At the PBEsol level, NaH2PO3Te (#8) shows an average of the 4 shortest interatomic distances from the Na site of 2.805 Å.
According to PBE, InNaO2 (#99) (remark: doubtful) has an average of the 4 shortest interatomic distances from the Na site of 2.522 Å.
At the r²SCAN level, NbTaNa2O6 (#5) shows an average of the 4 shortest interatomic distances from the Na site of 2.319 Å.